DFT results

crystal & space group & functional & result & measured \\
\hline
In4CuNa & Cmcm & r²SCAN & mass density 6.56 g/cm³; E_hull (compound itself excluded from the hull) 15 meV/atom; atomization energy per atom 2.57 eV/atom; N(EF) 0.30 per eV per atom & - \\
PdBa3As2 & Pnma & r2SCAN+rVV10 & mass density 5.91 g/cm³; E_hull (compound itself excluded from the hull) 2 meV/atom; atomization energy per atom 4.07 eV/atom & - \\
AuAgTeS3 & P2_1/c & r²SCAN & mass density 5.68 g/cm³; E_hull (compound itself excluded from the hull) 60 meV/atom; atomization energy per atom 2.92 eV/atom & - \\
SnSc15Ge32 & Cm & r²SCAN & mass density 5.76 g/cm³; E_hull (compound itself excluded from the hull) 69 meV/atom; atomization energy per atom 4.40 eV/atom; N(EF) 0.42 per eV per atom & - \\
RbLiMgO2 & C2/m & r²SCAN & mass density 3.56 g/cm³; E_hull (compound itself excluded from the hull) 3 meV/atom; atomization energy per atom 4.04 eV/atom & - \\
Ti63Ca & Fmm2 & r²SCAN & mass density 4.53 g/cm³; E_hull (compound itself excluded from the hull) 55 meV/atom; atomization energy per atom 4.59 eV/atom; N(EF) 0.86 per eV per atom & - \\
In3Co2Hf3 & Cmcm & r²SCAN & mass density 10.66 g/cm³; E_hull (compound itself excluded from the hull) 253 meV/atom; atomization energy per atom 4.56 eV/atom; N(EF) 0.70 per eV per atom & - \\
CdAgCe & P6_3/mmc & r²SCAN & mass density 8.45 g/cm³; E_hull (compound itself excluded from the hull) -11 meV/atom; N(EF) 0.65 per eV per atom & - \\
WHfO4 & P-1 & r²SCAN & mass density 10.21 g/cm³; E_hull (compound itself excluded from the hull) 111 meV/atom; atomization energy per atom 7.13 eV/atom & - \\
NaV3O7 & Pnma & r2SCAN+U & mass density 3.46 g/cm³; E_hull (compound itself excluded from the hull) 36 meV/atom & - \\
Ag8MnAs7Se16 & P-1 & r2SCANh & mass density 6.10 g/cm³; E_hull (compound itself excluded from the hull) 70 meV/atom & - \\
MgFe6Ge6 & P6/mmm & r²SCAN & mass density 7.34 g/cm³; E_hull (compound itself excluded from the hull) 25 meV/atom; atomization energy per atom 4.14 eV/atom; N(EF) 0.25 per eV per atom & density 7.3 g/cm³ \\
NaBS2 & R-3c & r²SCAN & mass density 2.00 g/cm³; E_hull (compound itself excluded from the hull) 1 meV/atom; atomization energy per atom 4.19 eV/atom & - \\
Cu2CdGeTe4 & I-42m & GGA-PBEsol & mass density 6.11 g/cm³; E_hull (compound itself excluded from the hull) 17 meV/atom; N(EF) 0.04 per eV per atom & density 6.05 g/cm³ (tetragonal) \\
GaIrMg2 & P6_3/mmc & r²SCAN & mass density 7.42 g/cm³; E_hull (compound itself excluded from the hull) -39 meV/atom; atomization energy per atom 3.85 eV/atom; N(EF) 0.52 per eV per atom & - \\
PrAsTe & Pnma & r²SCAN & mass density 6.79 g/cm³; E_hull (compound itself excluded from the hull) -57 meV/atom & - \\
Mg2Si & Fm-3m & r²SCAN & mass density 2.00 g/cm³; E_hull (compound itself excluded from the hull) -85 meV/atom; atomization energy per atom 2.90 eV/atom & density 1.99 g/cm³ (antifluorite) \\
Ti4N & C2/m & r²SCAN & mass density 4.71 g/cm³; E_hull (compound itself excluded from the hull) 14 meV/atom; atomization energy per atom 5.55 eV/atom; N(EF) 0.48 per eV per atom & - \\
Fe2Y5Te2 & Cmcm & r2SCAN+rVV10 & mass density 5.91 g/cm³; E_hull (compound itself excluded from the hull) 22 meV/atom; atomization energy per atom 4.77 eV/atom; N(EF) 0.40 per eV per atom & - \\
Bi4Ca3 & Cmcm & r²SCAN & mass density 6.99 g/cm³; E_hull (compound itself excluded from the hull) 55 meV/atom; atomization energy per atom 2.95 eV/atom; N(EF) 0.37 per eV per atom & - \\
TiCeGe & P4/nmm & r²SCAN & mass density 6.35 g/cm³; E_hull (compound itself excluded from the hull) 20 meV/atom; atomization energy per atom 4.88 eV/atom; N(EF) 1.13 per eV per atom & - \\
Bi3TeS6 & P21/m & DFT-LDA & mass density 6.54 g/cm³; E_hull (compound itself excluded from the hull) 25 meV/atom; N(EF) 0.15 per eV per atom & - \\
thiogallate-type Al2CdSe4 & - & r2SCAN+rVV10 & mass density 4.49 g/cm³; E_hull (compound itself excluded from the hull) -22 meV/atom; atomization energy per atom 3.75 eV/atom & density 4.54 g/cm³ (defect chalcopyrite) \\
NbInSr2O6 & I4/m & r²SCAN & mass density 5.92 g/cm³; atomization energy per atom 5.84 eV/atom & - \\
PrPd2Cu3 & Imm2 & r²SCAN & mass density 9.17 g/cm³; E_hull (compound itself excluded from the hull) 49 meV/atom; N(EF) 0.26 per eV per atom & - \\
AlCd2BiO6 & R3 & r2SCAN+rVV10 & mass density 7.52 g/cm³; E_hull (compound itself excluded from the hull) 11 meV/atom; atomization energy per atom 4.33 eV/atom & - \\
MnNb4S8 & P63/mmc & r²SCAN & mass density 4.65 g/cm³; E_hull (compound itself excluded from the hull) -10 meV/atom; atomization energy per atom 5.35 eV/atom; N(EF) 0.39 per eV per atom & Mn0.25NbS2 (alloy, hexagonal, P63/mmc): density 4.65 g/cm³ \\
monoclinic Cu2GeS3 & - & r²SCAN & mass density 4.48 g/cm³; E_hull (compound itself excluded from the hull) 9 meV/atom; atomization energy per atom 3.82 eV/atom & density 4.36 g/cm³ \\
Cd4Te6O13Cl6 & P-1 & r2SCAN+rVV10 & mass density 5.38 g/cm³; E_hull (compound itself excluded from the hull) -4 meV/atom; atomization energy per atom 3.52 eV/atom & - \\
Ga2NiCo & P4/mmm & r²SCAN & mass density 9.02 g/cm³; E_hull (compound itself excluded from the hull) 35 meV/atom; atomization energy per atom 4.04 eV/atom; N(EF) 0.35 per eV per atom & - \\
YSeS & Immm & r²SCAN & mass density 4.61 g/cm³; E_hull (compound itself excluded from the hull) 16 meV/atom; atomization energy per atom 5.13 eV/atom & - \\
AlPd5Ge & P4/mmm & r²SCAN & mass density 9.81 g/cm³; E_hull (compound itself excluded from the hull) 17 meV/atom; atomization energy per atom 4.59 eV/atom; N(EF) 0.26 per eV per atom & - \\